Calculations on a (100) slab of RuZn₃ (thickness ≈ 7 Å) with r2SCAN yield a vacuum work function of 4.4 eV.